Simulation summary

Crystal	Case	Functional	Remark	Energy to split into adsorbed clusters of 3 and 2 atoms [eV]
clean TaC(100) surface with an adsorbed Ta_5 cluster	lowest-energy isomer identified, without surface reaction	RPBE	the same calculation in r2SCAN+rVV10 missed its lab check; rests on an intact structure that is metastable against reacting with the surface	2.73
a 5-atom Cu cluster on monolayer 1T-SnS2	lowest form found, unreacted with the surface	rev-vdW-DF2	the same calculation in r2SCAN+rVV10 missed its lab check; a much lower form may have been missed; rests on an intact structure that is metastable against reacting with the surface	0.54
a 5-atom Ta cluster on monolayer 1T-HfS2	lowest form found, unreacted with the surface	rev-vdW-DF2	the same calculation in r2SCAN+rVV10 missed its lab check; a much lower form may have been missed; rests on an intact structure that is metastable against reacting with the surface	3.78
Co_5/ML-WS$_2$ (ML = monolayer)	lowest-energy isomer identified, without surface reaction	r2SCAN+rVV10	this method missed its lab check; rests on an intact structure that is metastable against reacting with the surface	1.54
5-atom Sn cluster on clean Si(100), p(2×2) asymmetric-dimer reconstruction	lowest-energy isomer identified, without surface reaction	rev-vdW-DF2	the same calculation in r2SCAN+rVV10 missed its lab check; the flat form isn't level	0.63